Computed values

Compound & Case & Method & Remark & Result \\
\hline
Si(110), with one H on each top Si atom & etch step H2O2(g) → H2O (near the surface, with no covalent bond to it) + O (on the site's own Si and its neighbour Si), with the surface's Si-Si (the named bond) parted (the first reaction of H2O2 near the Si-Si chain bond of (*Si)(*SiH)2SiF), 1.25 nm² cell & transition-state theory on rev-vdW-DF2//r2SCAN+rVV10 & r2SCAN+rVV10 missed its lab check on barriers; another bond may react more easily & log10 of the rate of passage through the TS in s⁻¹ per free site from the gas-phase reactant at 1 Torr and 25 °C -1.4; log10 of the rate of passage through the TS in s⁻¹ per free site from the gas-phase reactant at 1 Torr and 250 °C 0.1; log10 of the rate of passage through the TS in s⁻¹ per free site from the gas-phase reactant at 1 Torr and 600 °C 1.2; base-10 logarithm of the first-order rate constant in s⁻¹ for reaction of the adsorbed reactant at 25 °C 5.0; base-10 logarithm of the first-order rate constant in s⁻¹ for reaction of the adsorbed reactant at 250 °C 8.0 \\
OH-terminated α-cristobalite SiO$_2$(101) with 4.9 OH nm⁻² as single silanols & reaction O-BH2* + NH3 → O-BH(NH2)* + H2 (co-reactant's ligand exchange; following O-H* + BH3 → O-BH2* + H2; the grafted B is bonded to one O of the surface), periodic cell with a 1.63 nm² cross section & transition-state theory on RPBE//r2SCAN+rVV10 & r2SCAN+rVV10 missed its lab check on barriers & lg(r/s⁻¹) per vacant site for reaction from the gas phase at 300 °C and 1 Torr -2.1; lg(r/s⁻¹) per vacant site for reaction from the gas phase at 400 °C and 1 Torr -1.7; log10 of the first-order rate constant in s⁻¹ for barrier crossing from the adsorbed state at 100 °C -1.5; log10 of the first-order rate constant in s⁻¹ for barrier crossing from the adsorbed state at 200 °C 1.4; log10 of the first-order rate constant in s⁻¹ for barrier crossing from the adsorbed state at 300 °C 3.3; log10 of the first-order rate constant in s⁻¹ for barrier crossing from the adsorbed state at 400 °C 4.6 \\
Ge(111), with one Br on each top Ge atom & etch step (*Ge)3GeBr + H(g) → (*Ge)2GeHBr + *Ge• (H• breaking the Ge-Ge back bond), 1.25 nm² cell & transition-state theory on RPBE//r2SCAN+rVV10 & r2SCAN+rVV10 missed its lab check on barriers; a lower path may exist; for an etchant aimed at that atom, though a free one may go elsewhere; semilocal DFT tends to lower or remove radicals' barriers; the saddle may be that of another motion & log10 of the rate of passage through the TS in s⁻¹ per free site from the gas-phase reactant at 1 Torr and 25 °C -2.9; log10 of the rate of passage through the TS in s⁻¹ per free site from the gas-phase reactant at 1 Torr and 250 °C 0.6; log10 of the rate of passage through the TS in s⁻¹ per free site from the gas-phase reactant at 1 Torr and 600 °C 2.5 \\
NH$_2$/NH-terminated a-Si$_3$N$_4$ (4.3 NH$_2$ nm⁻², 4.3 NH nm⁻²) & etch step (*N)Si(OH)3 + H2O(g) → *NH + Si(OH)4(g) (H2O breaking the last Si-N back bond; once the site has reacted with 2 H2O), Si site with initial Si-O bond lengths of 1.63, 1.64 and 1.64 Å and Si-N of 1.71 Å, cleavage of the 1.71 Å bond, 1.16 nm² surface cell & transition-state theory on RPBE//r2SCAN+rVV10 & r2SCAN+rVV10 missed its lab check on barriers; its edge-sharing tetrahedra may be unusually reactive; one patch of a glass that a learned potential made; one site of one small amorphous model; the surface is metastable, as it has a lower form & log10 of the rate of passage through the TS in s⁻¹ per free site from the gas-phase reactant at 1 Torr and 25 °C -22.1; log10 of the rate of passage through the TS in s⁻¹ per free site from the gas-phase reactant at 1 Torr and 250 °C -11.8; log10 of the rate of passage through the TS in s⁻¹ per free site from the gas-phase reactant at 1 Torr and 600 °C -6.1 \\